First-principles data

When an O atom (bonded to 2 In and 1 Ga at 1.84 to 2.14 Å) in amorphous InGaZnO4 (cooled at 270 K/ps) (defect-free, quenched sample 5) is calculated with r²SCAN with semicore states (remark: such values missed their lab check; a learned potential made the glass), the ¹⁷O C_Q is 6.09 MHz. When an O atom (bonded to 1 In, 1 Ga and 2 Zn; 2.49 Å from the defect) at interstitial H (charge -1; as a hydroxyl; nearest metals Zn at 2.3 Å, Zn at 2.4 Å, In at 2.5 Å, Ga at 2.6 Å and Ga at 2.8 Å) in amorphous In-Ga-Zn oxide (In:Ga:Zn = 1:1:2) is calculated with HSE06 on r²SCAN geometries (remark: such values missed their lab check; a learned potential made the glass; it may ionize in a larger cell; metals trap two of the electrons, and in HSE06 such forms are almost never as stable as charge +1), the ¹⁷O C_Q is 2.64 MHz.